Compound, Case, Theory, Remark, Adsorption energy (negative if bound) [eV]
"EtSH adsorbed on dried amorphous SiO2, with strained, exposed Si and 1.4 free OH per nm²", "non-dissociative adsorption, θ = 0.69 nm⁻²", ωB97M-V//r²SCAN+rVV10, "the same calculation in r2SCAN+rVV10 missed its lab check; one small patch, and a learned potential made the glass; the surface is metastable, as it has a lower form; at best metastable, as a reacted form is lower in r2SCAN+rVV10", -0.96